Simulation summary

VASP (PBEsol with hybrid band edges) run on 550 °C-annealed WS₂ with a MoS₂ content of 30% and niobium doping of 10^19.5 cm⁻³ (growth conditions: 900 °C, anion share 1, 10^−4 bar hydrogen) (remark: hydrogen from H2 or its compound with the anion, whichever gives it the lower chemical potential; in holes, at the solubility limit) finished: log10 of the maximum achievable doping in cm⁻³ = 19.73
VASP (PBEsol with hybrid band edges) run on AlSb-based alloy (GaSb fraction: 32%, dopant: Cd, doping level: 10^20/cm³, growth temp.: 400 °C, anion share: 0.65) (remark: in holes, at the solubility limit) finished: log10 of the maximum achievable doping in cm⁻³ = 18.34
VASP (PBEsol) run on beryllium-doped BAs with a dopant concentration of 10^17.9 cm⁻³, grown at 700 °C and anion share 0.9 (remark: in holes, at the solubility limit) finished: log10 of the maximum achievable doping in cm⁻³ = 19.44
Our DFT code (r2SCAN) run on zinc-doped GaSb with a dopant concentration of 10^19.56 cm⁻³, annealed at 400 °C after growth at 550 °C, an anion share of 0.75 and a hydrogen partial pressure of 10^−1 bar (remark: in holes, at the solubility limit) finished: log10 of the maximum achievable doping in cm⁻³ = 20.72
Our DFT code (r2SCAN) run on Al-doped 4H-SiC (N_Al = 10^20.45 cm⁻³, T_growth = 2200 °C, anion share = 1) (remark: in holes, at the solubility limit) finished: log10 of the maximum achievable doping in cm⁻³ = 20.65
VASP (PBEsol) run on zinc-doped GaAs with a dopant concentration of 10^17.4 cm⁻³, grown at 400 °C and anion share 0.7 (remark: in holes, at the solubility limit) finished: log10 of the maximum achievable doping in cm⁻³ = 20.35
VASP (PBEsol with hybrid band edges) run on GaAs, doped with 10^19.15 cm⁻³ Be, grown at 1000 °C with anion share 0.7 (remark: in holes, at the solubility limit) finished: log10 of the maximum achievable doping in cm⁻³ = 20.36
Our DFT code (r2SCAN) run on Ga-doped 4H-SiC (N_Ga = 10^16.5 cm⁻³, T_growth = 2200 °C, anion share = 1) (remark: in holes, at the solubility limit) finished: log10 of the maximum achievable doping in cm⁻³ = 19.38
HSE (25% exact exchange in Si, 33% in Ge) defect energies with mass action run on silicon (dopant: gallium, concentration: 10^19.71 atoms/cm³, growth temperature: 1200 °C) (remark: in holes, at the solubility limit) finished: log10 of the maximum achievable doping in cm⁻³ = 20.06
HSE (25% exact exchange in Si, 33% in Ge) defect energies with mass action run on silicon (dopant: indium, concentration: 10^17.15 atoms/cm³, growth temperature: 1050 °C) (remark: in holes, at the solubility limit) finished: log10 of the maximum achievable doping in cm⁻³ = 16.74
VASP (PBEsol with hybrid band edges) run on 700 °C-grown Si_(1−x)Ge_x:Ga (x = 5%, Ga concentration 10^15.4 cm⁻³) (remark: in holes, at the solubility limit) finished: log10 of the maximum achievable doping in cm⁻³ = 19.01
Our DFT code (r2SCAN) run on Si with 35% Ge, doped with 10^20 cm⁻³ Ga, grown at 400 °C (remark: in holes, at the solubility limit) finished: log10 of the maximum achievable doping in cm⁻³ = 19.60